crystal	space group	system	theory	remark	result
sapphire (aluminum(III) oxide)	-	point defect V(Al), net spin 2 μB at charge +1 and 3 μB at charge 0, in a metastable form at charge +1	HISS	may be a broken-symmetry spin state; the spin is unsure; the carrier changes its orbital on the way; such barriers missed their lab check, and real ones can be far lower	height of the crossing point above the initial-state minimum in the configuration coordinate diagram, hole capture at q = 0 0.00 eV; hole capture barrier from Marcus theory (initial charge state 0) 0.00 eV
the gas-phase reaction RuI3 → RuI2 + I	-	-	CCSD(T)//PBE0-D3(BJ)	not checked against measurements; spin-orbit coupling is treated only roughly; the program warned about an electronic state	ΔH_diss(298 K) of the bond 147.8 kJ/mol
interstitial Zn in p-OSG (SiCOH), CH3/Si = 2/3	-	mean over cells' lowest sites	r2SCAN+rVV10 on r2SCAN geometries	not checked against measurements; the glass is a bond-switching model	(+2/+1) double donor level above the valence band 1.99 eV; (+1/0) donor level above the valence band 2.11 eV
O⁻ + SOBr2⁺ ion-pair channel of gas-phase SO2Br2 under electron impact	-	-	CCSD(T)//ωB97X-D3(BJ)	not checked against measurements	E_th (thermochemical, 0 K) 12.82 eV
LaRh3Si2	Imma	r2SCAN structure, axes c < a < b	r2SCAN + SOC	-	ballistic-limit conductance per cross-sectional area, current crossing the (111) plane 0.192 ×10¹⁵ S/m²
CH3C adsorbed on Ru(10-11)	-	-	optB88-vdW//rev-vdW-DF2	the same calculation in rev-vdW-DF2 missed its lab check	E_f (vs. CH4(g), H2(g)) 0.52 eV
H loss from adsorbed CH2CCH2 to give CH2CCH* and H* on β-Mo2N(001) with Mo/N termination	-	-	optB88-vdW//rev-vdW-DF2	not checked against measurements	ΔE_r (each adsorbed species calculated separately) 0.05 eV
gas-phase reaction SnMe3(OiPr) → SnMe3(OH) + propene	-	-	transition-state theory on CCSD(T)//PBE0-D3(BJ)	not checked against measurements	common logarithm of the unimolecular rate coefficient in the high-pressure limit (s⁻¹), 200 °C -15.0; common logarithm of the unimolecular rate coefficient in the high-pressure limit (s⁻¹), 300 °C -9.9; common logarithm of the unimolecular rate coefficient in the high-pressure limit (s⁻¹), 400 °C -6.4
reaction MoF6(g) + 7/4 Si2H6(g) → MoSi2(s) + 3/2 SiF4(g) + 21/4 H2(g)	-	-	rev-vdW-DF2	this method missed its lab check, putting depositions too far uphill	ΔE_elec of reaction -8.30 eV; Gibbs free energy of reaction at 200 °C and 1 bar partial pressure of each gas -10.28 eV; Gibbs free energy of reaction at 300 °C and 1 bar partial pressure of each gas -10.65 eV; Gibbs free energy of reaction at 400 °C and 1 bar partial pressure of each gas -11.03 eV
SiOCN (amorphous, 11 at% H, model formula Si40O40N18C10H14)	-	one CH4 molecule, at one cell's lowest site, centred 2.79 Å from the nearest atom of the undisturbed glass, closest contact H to H 2.25 Å, at rest	r2SCAN+rVV10	the glass is a bond-switching model	highest harmonic eigenfrequency of the guest with the glass immobilised 3140 cm^-1; 2nd highest harmonic eigenfrequency of the guest with the glass immobilised 3120 cm^-1; 3rd highest harmonic frequency from the guest-only partial Hessian 3100 cm^-1; harmonic vibrational frequency of the guest's 4th highest mode with the glass atoms frozen 2990 cm^-1; harmonic vibrational frequency of the guest's 5th highest mode with the glass atoms frozen 1550 cm^-1; harmonic vibrational frequency of the guest's 6th highest mode with the glass atoms frozen 1540 cm^-1
isolated neutral Mo–Sn diatomic system	-	lowest electronic state found, head-on collision, by centre-of-mass energy	scalar-relativistic MP2	not checked against measurements	r_min(E = 1 eV) 2.100 Å; r_min(E = 3 eV) 1.949 Å; r_min(E = 10 eV) 1.752 Å; r_min(E = 100 eV) 1.209 Å; r_min(E = 300 eV) 0.945 Å; r_min(E = 1000 eV) 0.702 Å
NbAl3 (niobium trialuminide)	I4/mmm	O bound to the Nb vacancy, O next to 4 Al, including the vacancy's formation, O taken from H2O with release of H2, removed Nb referred to the pure element	r2SCAN+rVV10 on rescaled r2SCAN geometries	not checked against measurements	solution energy without ZPE correction 1.68 eV; solution energy with zero-point vibrational energy (ZPVE) evaluated at the r2SCAN level 1.44 eV